Simulation summary

When cubic ThP(100) on orthorhombic LaYO₃(100) is calculated with r²SCAN+rVV10 with HSE06 band edges (remark: this method failed a lab check: a barrier's change between two metals on one substrate), the electron barrier is 2.15 eV and the hole barrier is 4.20 eV.
When cubic LaRh₂(111) on orthorhombic Si₂N₂O(110) is calculated with r²SCAN+rVV10 with HSE06 band edges (remark: this method failed a lab check: a barrier's change between two metals on one substrate), the electron barrier is 2.87 eV and the hole barrier is 3.78 eV.